First-principles data

1. C15 NbCr2 (#227), Fe_Cr, 1 of 16 replaced: HSE06 substitution energy 0.56 eV